## gaseous MgCp(vinyl), name: (cyclopentadienyl)(vinyl)magnesium
ωB97X-D3(BJ) results
Hirshfeld partial charge on magnesium: 0.54 e
Cp ligand charge (Hirshfeld): -0.21 e
net Hirshfeld charge of the vinyl fragment: -0.33 e